First-principles data

GGA-PBE predicts that In2GaAlN4 in Cm (+2% uniaxial strain along [100]) has an energy relative to the unstrained cell of 3.204 meV/atom and a uniaxial stress, positive in tension of 3.895 GPa.

PET-OMat-S (machine-learned potential) predicts that cubic double perovskite Sr₂GaTaO₆ (+3% biaxial strain in the (110) plane) has an energy relative to the unstrained cell of 20.59 meV/atom and a mean in-plane stress, positive in tension of 8.252 GPa.

PET-OMAD-S (machine-learned potential) gives monoclinic ordered Ta₀.₂₅Nb₀.₇₅P in C2, no. 5 (-2% uniaxial strain along [100]) an energy relative to the unstrained cell of 6.772 meV/atom and a uniaxial stress, positive in tension of -6.997 GPa.

r²SCAN predicts that tetragonal Ti₂CO₂ in I4̄m2, no. 119 (+1% uniaxial strain along [100]) has an energy relative to the unstrained cell of 0.756 meV/atom and a uniaxial stress, positive in tension of 1.804 GPa.

DFT-LDA gives monoclinic NbSnS₂Se₂ in P2/m, no. 10 (-1.6% biaxial strain in the (100) plane) (remark: doubtful) an energy relative to the unstrained cell of 3.705 meV/atom.

MACE-MPA-0+D3(BJ) (machine-learned potential) gives orthorhombic MgCd₂SnO₄ in Amm2, no. 38 (+2% uniaxial strain along [010]) (remark: doubtful: it relaxed to a cell whose proportions differ from the given one's by over 8%) an energy relative to the unstrained cell of 0.922 meV/atom and a uniaxial stress, positive in tension of 0.998 GPa.

GGA-PBEsol predicts that trigonal MgCdZn₄O₆ in P3m1, no. 156 (+1% uniaxial strain along [1-100]) has an energy relative to the unstrained cell of 0.374 meV/atom and a uniaxial stress, positive in tension of 1.011 GPa.

MACE-MPA-0 (machine-learned potential) gives GaSb (+1% uniaxial strain along [001]) an energy relative to the unstrained cell of 0.385 meV/atom and a uniaxial stress, positive in tension of 0.418 GPa.

MACE-MPA-0 (machine-learned potential) gives tetragonal YOCl in P4/nmm, no. 129 (+3% biaxial strain in the (001) plane) an energy relative to the unstrained cell of 9.289 meV/atom and a mean in-plane stress, positive in tension of 2.847 GPa.

CHGNet 0.3.0 (machine-learned potential) gives ReCoP in Pnma (+2.25% shear strain between [010] and [100]) (remark: doubtful: it relaxed to a cell whose proportions differ from the given one's by over 8%) an energy relative to the unstrained cell of -0.019 meV/atom and a shear stress of 0.082 GPa.

r²SCAN predicts that pyrochlore La2Ti2O7 in Fd-3m (+1% uniaxial strain along [110]) has an energy relative to the unstrained cell of 0.879 meV/atom and a uniaxial stress, positive in tension of 2.402 GPa.

GGA-PBEsol gives monoclinic ordered In₀.₅Ga₁.₅O₃ in Cm, no. 8 (-0.8% biaxial strain in the (100) plane) an energy relative to the unstrained cell of 0.743 meV/atom and a mean in-plane stress, positive in tension of -0.843 GPa.

r²SCAN predicts that monoclinic InCu₇O₄ in C2/m, no. 12 (+2.25% biaxial strain in the (001) plane, other dimensions held) (remark: doubtful) has an energy relative to the unstrained cell of 7.556 meV/atom.

GGA-PBEsol gives 4H-Ge in P63/mmc (+2.25% shear strain between [1-100] and [0001]) an energy relative to the unstrained cell of 1.346 meV/atom and a shear stress of 0.852 GPa.

PET-OMat-S+D3(BJ) (machine-learned potential) predicts that hexagonal InGaSeTe in P6̄m2, no. 187 (+1% biaxial strain in the (0001) plane) has an energy relative to the unstrained cell of 1.441 meV/atom and a mean in-plane stress, positive in tension of 0.747 GPa.

Stillinger-Weber (force field) predicts that a two-dimensional (2D) nanosheet of WTe₂ (-1.6% uniaxial strain in its plane, at right angles to a shortest lattice vector) has an energy relative to the unstrained cell of 2.498 meV/atom and a uniaxial stress, positive in tension of -1.362 N/m.

GGA-PBE predicts that orthorhombic AlTaO₄ in Cmc2₁, no. 36 (-3% uniaxial strain along [001]) has an energy relative to the unstrained cell of 3.863 meV/atom and a uniaxial stress, positive in tension of -3.457 GPa.

MACE-MPA-0 (machine-learned potential) predicts that tetragonal CuO in P4₂/mmc, no. 131 (+1.5% biaxial strain in the (001) plane) has an energy relative to the unstrained cell of 2.683 meV/atom and a mean in-plane stress, positive in tension of 2.545 GPa.

GGA-PBE predicts that orthorhombic KB₂C₆ in Amm2, no. 38 (+0.5% uniaxial strain along [010]) (remark: doubtful) has an energy relative to the unstrained cell of 0.194 meV/atom.

MACE-MPA-0 (machine-learned potential) gives Cu2FeSnS4 in Fmm2 (+0.5% uniaxial strain along [100]) an energy relative to the unstrained cell of 0.101 meV/atom and a uniaxial stress, positive in tension of 0.323 GPa.

PET-MAD-S 1.6 (machine-learned potential) gives 18R-ZnS in R3m, no. 160 (+1.5% biaxial strain in the (0001) plane, other dimensions held) an energy relative to the unstrained cell of 4.710 meV/atom and a mean in-plane stress, positive in tension of 2.515 GPa.

Stillinger-Weber (force field) predicts that monoclinic Hg₂Zn₂SeTe₃ in Pm, no. 6 (+1% biaxial strain in the (001) plane) has an energy relative to the unstrained cell of 1.508 meV/atom and a mean in-plane stress, positive in tension of 0.819 GPa.

SevenNet-l3i5 (machine-learned potential) predicts that AgCuHgI4 in P222 (+2.4% biaxial strain in the (100) plane) has an energy relative to the unstrained cell of 1.861 meV/atom and a mean in-plane stress, positive in tension of 0.328 GPa.

PET-OMAD-S (machine-learned potential) predicts that orthorhombic GaInPSb in Pmm2, no. 25 (+1% biaxial strain in the (001) plane) has an energy relative to the unstrained cell of 1.249 meV/atom and a mean in-plane stress, positive in tension of 0.707 GPa.